| formula | symmetry | functional | result |
|---|---|---|---|
| TaNbPd4 | #47 | PET-OMAD-S (machine-learned potential) | mean atomic volume 15 Å³/atom |
| SrCaAsBr | #160 | DFT (PBEsol) | effective mass of electrons 0.42 m_e |